Calculated properties

With DFT-r2SCAN, we obtain for an O atom (bonded to 3 Ga; 2.21 Å from the defect) at interstitial H (charge -1; as a hydroxyl; nearest metals In at 2.7 Å, In at 2.9 Å, Ga at 3.1 Å, Ga at 3.2 Å and In at 3.2 Å) in a-InGaZnO (In:Ga:Zn = 1:2:1) (remark: not checked against measurements; a learned potential made the glass; metals trap two of the electrons, and in HSE06 such forms are almost never as stable as charge +1; includes a lasting rearrangement of the glass; without the cell's charged background, about 0.2 eV higher per unit of positive charge; with the core hole its sign may differ) an O 1s XPS binding energy shift (initial-state approximation) referenced to the mean of all O sites in the defect-free film of 0.42 eV and an initial-state chemical shift of the O 1s XPS binding energy from the same atom's defect-free value of -0.41 eV.
With DFT-r2SCAN, we obtain for an O atom (bonded to 1 Ga and 2 Zn; to 1 Ga and 3 Zn without the defect; 2.42 Å from the defect) at interstitial H (charge -1; as a hydroxyl; nearest metals Zn at 2.3 Å, Zn at 2.4 Å, Ga at 2.6 Å, Zn at 2.9 Å and Ga at 2.9 Å) in amorphous ternary oxide containing gallium and zinc in a mole ratio of 1 to 1 (remark: not checked against measurements; a learned potential made the glass; metals trap two of the electrons; includes a lasting rearrangement of the glass; without the cell's charged background, about 0.2 eV higher per unit of positive charge; with the core hole its sign may differ) an O 1s XPS binding energy shift (initial-state approximation) referenced to the mean of all O sites in the defect-free film of -0.50 eV and an initial-state chemical shift of the O 1s XPS binding energy from the same atom's defect-free value of -0.62 eV.
Calculations on an O atom (bonded to 4 Zn; 3.78 Å from the defect) at an O vacancy (charge +2; the missing O was bonded to 3 In and 1 Zn; nearest metals In at 2.3 Å, In at 2.4 Å, In at 2.7 Å, Zn at 2.8 Å and Zn at 3.2 Å) in amorphous In-Zn oxide (In:Zn = 1:5) with DFT-r2SCAN (remark: not checked against measurements; a learned potential made the glass; without the cell's charged background, about 0.2 eV higher per unit of positive charge; with the core hole its sign may differ) yield an O 1s XPS binding energy shift (initial-state approximation) referenced to the mean of all O sites in the defect-free film of 0.34 eV and an initial-state chemical shift of the O 1s XPS binding energy from the same atom's defect-free value of -0.02 eV.
With DFT-r2SCAN, we obtain for an O atom (bonded to 3 Ga; 3.76 Å from the defect) (the lower in shift of 2 such) at interstitial H (charge +1; as a hydroxyl; nearest metals Ga at 2.4 Å, Ga at 2.4 Å, Ga at 2.6 Å, Ga at 2.7 Å and Ga at 3.4 Å) in amorphous Ga$_2$O$_3$ (remark: not checked against measurements; a learned potential made the glass; without the cell's charged background, about 0.2 eV higher per unit of positive charge; with the core hole its sign may differ) an O 1s XPS binding energy shift (initial-state approximation) referenced to the mean of all O sites in the defect-free film of -0.17 eV and an initial-state chemical shift of the O 1s XPS binding energy from the same atom's defect-free value of 0.22 eV.
With DFT-r2SCAN, we obtain for an O atom (bonded to 2 In and 1 Zn; to 3 In and 1 Zn without the defect; 2.91 Å from the defect) at interstitial H (charge +1; as a hydroxyl; nearest metals Zn at 2.5 Å, Zn at 2.5 Å, Zn at 2.7 Å, Zn at 2.7 Å and In at 2.8 Å) in amorphous In-Zn oxide (In:Zn = 1:2) (remark: not checked against measurements; a learned potential made the glass; without the cell's charged background, about 0.2 eV higher per unit of positive charge; with the core hole its sign may differ) an O 1s XPS binding energy shift (initial-state approximation) referenced to the mean of all O sites in the defect-free film of -0.15 eV and an initial-state chemical shift of the O 1s XPS binding energy from the same atom's defect-free value of 0.01 eV.
Calculations on an O atom (bonded to 2 Ga and 1 Zn; 3.76 Å from the defect) at interstitial H (charge -1; as a hydroxyl; nearest metals Zn at 2.4 Å, Ga at 2.4 Å, Zn at 2.5 Å, Zn at 2.6 Å and Ga at 2.6 Å) in a-InGaZnO (In:Ga:Zn = 1:3:6) with DFT-r2SCAN (remark: not checked against measurements; a learned potential made the glass; metals trap two of the electrons, and in HSE06 such forms are almost never as stable as charge +1; includes a lasting rearrangement of the glass; without the cell's charged background, about 0.2 eV higher per unit of positive charge; with the core hole its sign may differ) yield an O 1s XPS binding energy shift (initial-state approximation) referenced to the mean of all O sites in the defect-free film of 0.20 eV and an initial-state chemical shift of the O 1s XPS binding energy from the same atom's defect-free value of -0.10 eV.
With DFT-r2SCAN, we obtain for an O atom (bonded to 3 In and 1 Ga; 3.09 Å from the defect) at an O vacancy holding one H (charge +1; as H on metal; the missing O was bonded to 3 In and 1 Ga; nearest metals In at 2.1 Å, In at 2.1 Å, Ga at 2.4 Å, In at 2.6 Å and In at 3.6 Å) in amorphous ternary oxide containing indium and gallium in a mole ratio of 3 to 1 (remark: not checked against measurements; a learned potential made the glass; without the cell's charged background, about 0.2 eV higher per unit of positive charge; with the core hole its sign may differ) an O 1s XPS binding energy shift (initial-state approximation) referenced to the mean of all O sites in the defect-free film of 0.53 eV and an initial-state chemical shift of the O 1s XPS binding energy from the same atom's defect-free value of -0.03 eV.
With DFT-r2SCAN, we obtain for an O atom (bonded to 2 Ga and 1 Zn; 4.00 Å from the defect) at an O vacancy (charge 0; the missing O was bonded to 2 In, 1 Ga and 1 Zn; nearest metals Zn at 1.7 Å, Ga at 1.7 Å, In at 2.4 Å, In at 2.4 Å and Ga at 3.3 Å) in amorphous In-Ga-Zn oxide (In:Ga:Zn = 4:1:1) (remark: not checked against measurements; a learned potential made the glass; with the core hole its sign may differ) an O 1s XPS binding energy shift (initial-state approximation) referenced to the mean of all O sites in the defect-free film of 0.33 eV and an initial-state chemical shift of the O 1s XPS binding energy from the same atom's defect-free value of -0.01 eV.